Calculated properties

Crystal & Space group & Case & Functional & n-type Seebeck coefficient S (10¹⁹ cm⁻³, 900 K, AMSET) [μV/K] & AMSET-calculated power factor (PF) at 900 K, maximised over electron concentration [μW/(cm K²)] & Peak n-type thermoelectric power factor S²σ at 900 K along the most favorable axis, from AMSET [μW/(cm K²)] & Ratio of the maximum n-type power factor along the best axis to the worst-axis power factor at the same carrier concentration (AMSET, 900 K) & Maximum n-type thermoelectric figure of merit at 900 K for an assumed κ$_{L}$ \\
\hline
orthorhombic ordered Mg$_{0.5}$Cd$_{0.5}$Se & Pna2$_{1}$, #33 & temperature: 900, bands: hse06, carriers: electrons, doping: 19 & AMSET without the carriers' screening of phonons (r2SCAN's bands fitted to HSE06's, with spin-orbit coupling) & -229 & 3.7 & 4.0 & 1.1 & 0.27 \\